Calculated properties

We ran r²SCAN on AgPdO(AsO4) (C2/c, monoclinic) and found that its arsenic 4p occupation number per atom is 1.2, its band center ε_4p − E_F of occupied As states is -6.70 eV, its oxygen 2p occupation number per atom is 4.9 and its band center ε_2p − E_F of occupied O states is -4.40 eV. When Cu6Au3Ga (P21/m) is calculated with r²SCAN, the gallium 4p occupation number per atom is 2.8 and the band center ε_4p − E_F of occupied Ga states is -4.08 eV. We ran r²SCAN on YZn6Ga6 (Immm, orthorhombic) and found that its gallium 4p occupation number per atom is 2.6 and its band center ε_4p − E_F of occupied Ga states is -4.09 eV. When CaTi3Bi4 (Fmmm, orthorhombic) is calculated with r²SCAN, the titanium 3d occupation number per atom is 3.0, the band center ε_3d − E_F of occupied Ti states is -1.33 eV, the bismuth 6s occupation number per atom is 1.8, the band center ε_6s − E_F of occupied Bi states is -11.09 eV, the bismuth 6p occupation number per atom is 3.7 and the band center ε_6p − E_F of occupied Bi states is -2.78 eV. We ran r²SCAN on LaCeH4 (P4/mmm, tetragonal) and found that its lanthanum 5d occupation number per atom is 2.0, its band center ε_5d − E_F of occupied La states is -2.76 eV, its lanthanum 4f occupation number per atom is 0.1, its band center ε_4f − E_F of occupied La states is -2.83 eV, its cerium 5d occupation number per atom is 2.0 and its band center ε_5d − E_F of occupied Ce states is -2.83 eV. We ran r²SCAN on SrSc(PO4)2 (C2/m, monoclinic) and found that its scandium 3d occupation number per atom is 1.1, its DOS-weighted average of E − E_VBM over occupied Sc 3d states is -3.76 eV, its phosphorus 3p occupation number per atom is 1.0, its DOS-weighted average of E − E_VBM over occupied P 3p states is -4.98 eV, its oxygen 2p occupation number per atom is 5.0 and its DOS-weighted average of E − E_VBM over occupied O 2p states is -2.76 eV. We ran r²SCAN on Ba3Ga2SnO8 (P-3m1, trigonal) and found that its barium 5p occupation number per atom is 5.9, its DOS-weighted average of E − E_VBM over occupied Ba 5p states is -10.72 eV, its gallium 4s occupation number per atom is 0.5, its DOS-weighted average of E − E_VBM over occupied Ga 4s states is -5.53 eV, its gallium 4p occupation number per atom is 0.8 and its DOS-weighted average of E − E_VBM over occupied Ga 4p states is -3.18 eV. We ran r²SCAN+rVV10 on Cs2TlBaBr6 (P21/c) and found that its cesium 5p occupation number per atom is 6.0, its DOS-weighted average of E − E_VBM over occupied Cs 5p states is -7.55 eV, its thallium 6s occupation number per atom is 1.6, its DOS-weighted average of E − E_VBM over occupied Tl 6s states is -4.58 eV, its thallium 6p occupation number per atom is 1.2 and its barium 5p occupation number per atom is 6.0. We ran r²SCAN on lanthanum silver oxysulfide (LaAgOS) (P4bm, tetragonal) and found that its silver 4d occupation number per atom is 9.8, its DOS-weighted average of E − E_VBM over occupied Ag 4d states is -3.58 eV, its lanthanum 5d occupation number per atom is 1.3, its DOS-weighted average of E − E_VBM over occupied La 5d states is -2.98 eV, its lanthanum 4f occupation number per atom is 0.2 and its DOS-weighted average of E − E_VBM over occupied La 4f states is -2.09 eV. We ran r²SCAN on In2GeS4 (C2/m, monoclinic) and found that its indium 5s occupation number per atom is 0.9, its DOS-weighted average of E − E_VBM over occupied In 5s states is -6.51 eV, its indium 5p occupation number per atom is 1.5, its germanium 4s occupation number per atom is 1.9, its DOS-weighted average of E − E_VBM over occupied Ge 4s states is -6.56 eV and its germanium 4p occupation number per atom is 1.7. When Ti6RhAs2 (P-62m) is calculated with r²SCAN, the titanium 3d occupation number per atom is 3.0, the band center ε_3d − E_F of occupied Ti states is -1.61 eV, the rhodium 4d occupation number per atom is 8.2, the band center ε_4d − E_F of occupied Rh states is -3.58 eV, the arsenic 4s occupation number per atom is 1.6 and the band center ε_4s − E_F of occupied As states is -11.95 eV. When Tl4CdV5O15Cl (P4, tetragonal) is calculated with r²SCAN, the vanadium 3d occupation number per atom is 2.9, the DOS-weighted average of E − E_VBM over occupied V 3d states is -3.46 eV, the oxygen 2p occupation number per atom is 4.8, the DOS-weighted average of E − E_VBM over occupied O 2p states is -2.46 eV, the chlorine 3p occupation number per atom is 5.6 and the DOS-weighted average of E − E_VBM over occupied Cl 3p states is -1.42 eV. When CeGaSn2Cl8 (P-1, triclinic) is calculated with r²SCAN+U, the tin 5s occupation number per atom is 1.9, the DOS-weighted average of E − E_VBM over occupied Sn 5s states is -4.92 eV, the tin 5p occupation number per atom is 1.3, the chlorine 3p occupation number per atom is 5.4 and the DOS-weighted average of E − E_VBM over occupied Cl 3p states is -2.89 eV. We ran r²SCAN on Ti6MnGa2 (P-62m, hexagonal) and found that its titanium 3d occupation number per atom is 2.9, its band center ε_3d − E_F of occupied Ti states is -1.32 eV, its manganese 3d occupation number per atom is 5.8, its band center ε_3d − E_F of occupied Mn states is -2.33 eV, its gallium 4s occupation number per atom is 1.2 and its band center ε_4s − E_F of occupied Ga states is -6.51 eV. When La3Ru2Sn7 (Cmmm, orthorhombic) is calculated with r²SCAN, the lanthanum 5d occupation number per atom is 2.2, the band center ε_5d − E_F of occupied La states is -2.27 eV, the lanthanum 4f occupation number per atom is 0.2, the band center ε_4f − E_F of occupied La states is -1.35 eV, the ruthenium 4d occupation number per atom is 7.6 and the band center ε_4d − E_F of occupied Ru states is -2.13 eV. We ran r²SCAN on CrMnRu4Ga2 (P4/mmm) and found that its chromium 3d occupation number per atom is 4.8, its band center ε_3d − E_F of occupied Cr states is -1.82 eV, its manganese 3d occupation number per atom is 5.5, its band center ε_3d − E_F of occupied Mn states is -2.59 eV, its ruthenium 4d occupation number per atom is 7.4 and its band center ε_4d − E_F of occupied Ru states is -2.34 eV. We ran r²SCAN+U+rVV10 on C12H20Ca2CuN6O22 (P-1, triclinic) and found that its nitrogen 2p occupation number per atom is 2.8, its DOS-weighted average of E − E_VBM over occupied N 2p states is -5.23 eV, its hydrogen 1s occupation number per atom is 0.4 and its DOS-weighted average of E − E_VBM over occupied H 1s states is -6.63 eV. When Zr2ON2 (P1, triclinic) is calculated with r²SCAN, the zirconium 4d occupation number per atom is 1.9, the DOS-weighted average of E − E_VBM over occupied Zr 4d states is -3.25 eV, the oxygen 2p occupation number per atom is 5.0, the DOS-weighted average of E − E_VBM over occupied O 2p states is -3.97 eV, the nitrogen 2p occupation number per atom is 4.2 and the DOS-weighted average of E − E_VBM over occupied N 2p states is -2.17 eV. When VPd9Cu2 (P4/mmm, tetragonal) is calculated with r²SCAN, the vanadium 3d occupation number per atom is 3.7, the band center ε_3d − E_F of occupied V states is -2.07 eV, the palladium 4d occupation number per atom is 9.3, the band center ε_4d − E_F of occupied Pd states is -2.82 eV, the copper 3d occupation number per atom is 9.8 and the band center ε_3d − E_F of occupied Cu states is -2.08 eV. We ran r²SCAN on Cs2NaAmF6 (Fm-3m, cubic) and found that its fluorine 2p occupation number per atom is 5.7 and its DOS-weighted average of E − E_VBM over occupied F 2p states is -4.64 eV. We ran r²SCAN on AcOsH5 (Cmcm, orthorhombic) and found that its actinium 6d occupation number per atom is 1.8, its DOS-weighted average of E − E_VBM over occupied Ac 6d states is -3.41 eV, its actinium 5f occupation number per atom is 0.5, its DOS-weighted average of E − E_VBM over occupied Ac 5f states is -2.77 eV, its osmium 5d occupation number per atom is 7.1 and its DOS-weighted average of E − E_VBM over occupied Os 5d states is -1.75 eV. We ran r²SCAN on SrIrB (Cmce, orthorhombic) and found that its iridium 5d occupation number per atom is 8.1, its band center ε_5d − E_F of occupied Ir states is -2.97 eV, its boron 2p occupation number per atom is 2.6 and its band center ε_2p − E_F of occupied B states is -3.36 eV. We ran r²SCAN+U on Li2TlMnCl8 (P-1, triclinic) and found that its thallium 6s occupation number per atom is 1.0, its DOS-weighted average of E − E_VBM over occupied Tl 6s states is -5.98 eV, its thallium 6p occupation number per atom is 1.3, its manganese 3d occupation number per atom is 5.0, its DOS-weighted average of E − E_VBM over occupied Mn 3d states is -3.54 eV and its chlorine 3p occupation number per atom is 5.5. When GdIr4B4 (P42/n, tetragonal) is calculated with r²SCAN, the gadolinium 5d occupation number per atom is 1.9, the band center ε_5d − E_F of occupied Gd states is -3.53 eV, the gadolinium 4f occupation number per atom is 7.1, the band center ε_4f − E_F of occupied Gd states is -5.54 eV, the iridium 5d occupation number per atom is 7.8 and the band center ε_5d − E_F of occupied Ir states is -4.10 eV. We ran r²SCAN+U on Ba3Fe2ZrO9 (P-3m1) and found that its barium 5p occupation number per atom is 5.9, its band center ε_5p − E_F of occupied Ba states is -10.19 eV, its iron 3d occupation number per atom is 5.6, its band center ε_3d − E_F of occupied Fe states is -5.74 eV, its zirconium 4d occupation number per atom is 1.9 and its band center ε_4d − E_F of occupied Zr states is -3.05 eV. When CrNiB3 (Cmcm, orthorhombic) is calculated with r²SCAN, the chromium 3d occupation number per atom is 5.0, the band center ε_3d − E_F of occupied Cr states is -2.93 eV, the nickel 3d occupation number per atom is 8.7, the band center ε_3d − E_F of occupied Ni states is -3.01 eV, the boron 2p occupation number per atom is 2.6 and the band center ε_2p − E_F of occupied B states is -6.03 eV. We ran r²SCAN on AlSn4 (P2/c) and found that its aluminum 3p occupation number per atom is 2.1, its band center ε_3p − E_F of occupied Al states is -4.40 eV, its tin 5s occupation number per atom is 1.6, its band center ε_5s − E_F of occupied Sn states is -6.80 eV, its tin 5p occupation number per atom is 2.4 and its band center ε_5p − E_F of occupied Sn states is -3.24 eV. We ran r²SCAN+U on BaInNpBr6 (P-31c, trigonal) and found that its neptunium 5f occupation number per atom is 4.2, its DOS-weighted average of E − E_VBM over occupied Np 5f states is -0.38 eV, its bromine 4p occupation number per atom is 5.5 and its DOS-weighted average of E − E_VBM over occupied Br 4p states is -2.39 eV. When C15H14FeO4 (Cc) is calculated with r²SCAN+rVV10, the oxygen 2p occupation number per atom is 4.4 and the DOS-weighted average of E − E_VBM over occupied O 2p states is -4.50 eV. We ran r²SCAN+rVV10 on C25H20Cl4O8S4Si (I-4) and found that its hydrogen 1s occupation number per atom is 0.7, its DOS-weighted average of E − E_VBM over occupied H 1s states is -6.05 eV, its silicon 3p occupation number per atom is 1.8, its DOS-weighted average of E − E_VBM over occupied Si 3p states is -4.61 eV, its carbon 2p occupation number per atom is 2.7 and its DOS-weighted average of E − E_VBM over occupied C 2p states is -5.35 eV. When ErMnSn2 (Pbam, orthorhombic) is calculated with r²SCAN, the erbium 5d occupation number per atom is 2.3, the band center ε_5d − E_F of occupied Er states is -2.36 eV, the manganese 3d occupation number per atom is 5.6, the band center ε_3d − E_F of occupied Mn states is -3.20 eV, the tin 5s occupation number per atom is 1.4 and the band center ε_5s − E_F of occupied Sn states is -7.58 eV. We ran r²SCAN+rVV10 on Na3CeSc3Se8 (R-3m, rhombohedral) and found that its cerium 5d occupation number per atom is 2.2, its cerium 4f occupation number per atom is 1.0, its DOS-weighted average of E − E_VBM over occupied Ce 4f states is -0.62 eV, its scandium 3d occupation number per atom is 1.6, its selenium 4p occupation number per atom is 4.8 and its DOS-weighted average of E − E_VBM over occupied Se 4p states is -1.77 eV.